Computed values

| Crystal | System | Method | Remark | Result |
|---|---|---|---|---|
| atomic H adsorbed on α-cristobalite SiO2(101) with 4.9 single silanols per nm² | adsorbate surface density 0.61 × 10¹⁸ m⁻² | r2SCAN+rVV10 | - | net charge of the adsorbed species by Bader partitioning 0.01 e; VL shift upon adsorption 0.00 eV; adsorbate magnetic moment, Hirshfeld spin analysis, magnitude 0.89 Bohr magnetons |
| AlF2 on Rh(211) | - | rev-vdW-DF2 | - | net charge of the adsorbed species by Bader analysis 0.51 e; work function shift on adsorption at 1 adsorbate per 1.07 nm² 0.60 eV; highest adsorbate normal-mode frequency (harmonic approximation) 771 cm^-1 |
| H2S on the bare copper (100) surface | coverage 0.99 × 10¹⁴ cm⁻², molecular state | r2SCAN+rVV10 | - | net charge of the adsorbed species by Bader partitioning 0.08 e; ΔWF on adsorption -0.58 eV |
| SiN on Ru(0001) | - | rev-vdW-DF2 | - | net charge of the adsorbed species by Bader analysis -0.50 e; work function shift on adsorption at 1 adsorbate per 1.02 nm² -0.07 eV; highest adsorbate normal-mode frequency (harmonic approximation) 655 cm^-1 |
| C(CH2CH3)CHCH(O)CHCHCH ring adsorbed on Mo(111) | - | rev-vdW-DF2 | - | net charge of the adsorbed species by Bader analysis -1.79 e; work function shift on adsorption at 1 adsorbate per 1.2 nm² -0.55 eV; highest adsorbate normal-mode frequency (harmonic approximation) 3037 cm^-1 |
| CCHCH2CCCHCHC adsorbed on Ir(211) | - | rev-vdW-DF2 | - | net charge of the adsorbed species by Bader analysis -0.99 e; work function shift on adsorption at 1 adsorbate per 1.09 nm² -0.90 eV; highest adsorbate normal-mode frequency (harmonic approximation) 3054 cm^-1 |
| adsorbed CH3CCH2 on Al/Ir-terminated IrAl(110) | - | rev-vdW-DF2 | - | net charge of the adsorbed species by Bader analysis -0.40 e; work function shift on adsorption at 1 adsorbate per 1.02 nm² -0.60 eV; highest adsorbate normal-mode frequency (harmonic approximation) 2987 cm^-1 |
| InMe3 adsorbed on hydroxylated wurtzite ZnO(10-10), with 3.0 terminal OH, 3.0 bridging OH and 3.0 H2O per nm² | coverage 0.75 × 10¹⁴ cm⁻², molecular state | r2SCAN+rVV10 | a bond of the surface opens | net charge of the adsorbed species by Bader partitioning -0.05 e; VL shift upon adsorption 0.61 eV |
| Si(nPr)(OMe)3 adsorbed on hydroxylated monoclinic ZrO2(-111), with 4.5 bridging OH per nm² | coverage 0.75 × 10¹⁴ cm⁻², molecular state | r2SCAN+rVV10 | a bond of the surface opens | net charge of the adsorbed species by Bader partitioning 0.07 e; VL shift upon adsorption -0.71 eV |
| Me3Al on the unpassivated W(110) surface | coverage 0.88 × 10¹⁴ cm⁻², molecular state | r2SCAN+rVV10 | at best metastable, as a reacted form is lower in r2SCAN+rVV10 | net charge of the adsorbed species by Bader partitioning 0.02 e; ΔWF on adsorption -0.80 eV |
| Ta(CH3O)2 adsorbed on Si-terminated TaSi2(10-12) | - | rev-vdW-DF2 | - | net charge of the adsorbed species by Bader analysis 0.18 e; work function shift on adsorption at 1 adsorbate per 1.53 nm² -0.72 eV; highest adsorbate normal-mode frequency (harmonic approximation) 3041 cm^-1 |
| Al(CH3CH(CH3)O)(N(CH3)2) adsorbed on Al-terminated γ-TiAl(110) | - | rev-vdW-DF2 | - | net charge of the adsorbed species by Bader analysis -0.81 e; work function shift on adsorption at 1 adsorbate per 1.37 nm² -0.88 eV; highest adsorbate normal-mode frequency (harmonic approximation) 3014 cm^-1 |